DFT results

palmierite-type Nb₂Ba₃O₈, bromine atom occupying an oxygen lattice site (Br_O) (2-fold site), 1 in 16
functional: DFT-LDA
net spin magnetisation per cell: 1 Bohr magnetons
largest atomic spin magnetic moment: 0.610 Bohr magnetons